## LiBaCeCl6 [No. 163]
HSE06 results
calculated least direct gap: 4.83 eV